GGA-PBE run on CaSbAsO₆ (P312, #149) (remark: doubtful: it includes the strain energy of another functional's geometry) finished: enthalpy of mixing ΔH_mix from the P3̄1m end members CaSb₂O₆ and CaAs₂O₆ = 16.42 meV atom⁻¹